Simulation summary

compound & space group & functional & remark & result \\
\hline
tetragonal TaNbSi2Sb2 & P4mm, no. 99 & r2SCAN & - & bulk modulus 145 GPa \\
tetragonal YPt6Zn & P4/mmm, no. 123 & r2SCAN & - & λ_dip (reflectance) 630 nm; dip reflectance 51 % \\
triclinic MgV2O4 & P-1, no. 2 & HSE06 & - & calculated direct band gap 2.81 eV \\
monoclinic HfTi3Rh6 & P21/m, no. 11 & r2SCAN & - & N(EF) 0.56 per eV per atom \\
La4Ni3RuSi4 & P-4m2 & r2SCAN & - & Js 0.023 T; Fermi-level spin polarization 19 % \\
orthorhombic DyAuAl & Pnma, no. 62 & r2SCAN & - & elastic constant C11 169 GPa; elastic constant C12 62.7 GPa; elastic constant C13 68.3 GPa; elastic constant C22 175 GPa; elastic constant C23 85.7 GPa; elastic constant C33 159 GPa \\
trigonal CsKMoBr6 & P312, no. 149 & r2SCAN+U+rVV10 & - & per-atom electron population of the occupied Cs(5p) states 6.0; barycentre of the filled part of the Cs 5p band referenced to the valence band edge Ev -6.70 eV; per-atom electron population of the occupied K(3p) states 6.0; barycentre of the filled part of the K 3p band referenced to the valence band edge Ev -11.92 eV; per-atom electron population of the occupied Mo(4d) states 4.5; barycentre of the filled part of the Mo 4d band referenced to the valence band edge Ev -2.82 eV \\
Sc2IrPt & Fm-3m & r2SCAN & - & ωp 6.59 eV; vF,rms 7.49 ×10⁵ m/s; ρλ 8.94 ×10⁻¹⁶ Ω m² \\
cubic Ta2WCr & Fm-3m, no. 225 & r2SCAN & - & lightness (L*) 78; CIELAB red-green coordinate a* 0.00; CIE b* 0.00; chroma C* 1 \\
tetragonal Ca2Ni4Ga3Sn & P-4m2, no. 115 & r2SCAN & - & intensity reflection coefficient at 450 nm 50 %; intensity reflection coefficient at 550 nm 60 %; intensity reflection coefficient at 633 nm 67 %; intensity reflection coefficient at 650 nm 68 % \\
rhombohedral Ba4Ru2WO12 & R3m, no. 160 & r2SCAN & - & m* of holes parallel to the (001) plane 2.3 m_e; hole effective mass along c 25 m_e \\
Cs3Nb2Cl9 & P63/mmc & r2SCAN+rVV10 & - & electron effective mass for density of states calculations 11 m_e; effective DOS Nc (T = 300 K) 8.7e+20 cm^-3; splitting between the lowest CB and the next like-spin CB 0.00 eV; valence-band hole effective mass 4.6 m_e; DOS effective mass m*_DOS (holes) 4.3 m_e; 300 K effective density of valence-band states NV 2.2e+20 cm^-3 \\
hexagonal SrPt & P63/mmc, no. 194 & r2SCAN & - & mean interband ε″ (800–2500 nm) 9.5 \\
Rb2NdSmS4 & P2/m & r2SCAN+rVV10 shifted to the HSE06 gap & 4f levels left out & absorption threshold for vertical transitions at α = 1 μm⁻¹ 3.58 eV; calculated onset–gap separation (E_onset − E_gap) 0.46 eV; absorption threshold for vertical transitions at α = 10 μm⁻¹ 3.70 eV; absorption coefficient at 589 nm from direct transitions 0.00 per μm; maximum theoretical PV efficiency for a 0.5-micrometer-thick absorber (direct absorption only) 0.9 % \\
Rb2PuHCl6 & P-1 & r2SCAN+rVV10 & - & ΔEf -2.0 eV atom⁻¹ \\
Mn5OF11 & P1 & r2SCAN+U shifted to the HSE06 gap & - & long-wavelength refractive index 1.92; optical dielectric constant 3.70; refractive index n (λ = 589 nm) 2.00; optical birefringence (λ → ∞) 0.348; birefringence Δn at 589 nm 1.086; absorption threshold for vertical transitions at α = 1 μm⁻¹ 1.61 eV \\
monoclinic Cs2GeS4 & C2/m, no. 12 & r2SCAN + spin-orbit coupling & - & VB spin splitting 0.00 meV; spin-splitting parameter α of the valence band 0.00 eV Å; spin-splitting energy ΔE (CB) 0.00 meV; CB spin-splitting coefficient α 0.00 eV Å \\
Co2PdGe2 & P4/mbm & r2SCAN & - & mean interband ε″ (800–2500 nm) 27 \\
trigonal Y6Al2SiS14 & P3, no. 143 & r2SCAN & - & bulk modulus 67 GPa \\
Na3Np2SbTe6 & C2/m & r2SCAN+rVV10 & - & nearest-neighbour bond length d(Sb–Te) 3.08 Å; nearest-neighbour bond length d(Np–Te) 3.15 Å; nearest-neighbour bond length d(Na–Te) 3.21 Å \\
monoclinic La3NiAg & C2/m, no. 12 & r2SCAN & - & lightness (L*) 81; CIELAB red-green coordinate a* 2; CIE b* 4; chroma C* 5 \\
monoclinic Sr2Sb2O2Se3 & C2/m, no. 12 & r2SCAN & - & average volume of strontium atoms by Bader partitioning 18.4 Å3; average volume of antimony atoms by Bader partitioning 22.9 Å3; average volume of oxygen atoms by Bader partitioning 15.3 Å3; average volume of selenium atoms by Bader partitioning 34.1 Å3 \\
tetragonal Hf4CoSi & I422, no. 97 & r2SCAN & - & calculated VBM–CBM gap 0.0 eV \\
orthorhombic V12Si3As & Pmmm, no. 47 & r2SCAN & - & maximum ρλ over the transport axes 12.6 ×10⁻¹⁶ Ω m²; transport spin polarization -15 % \\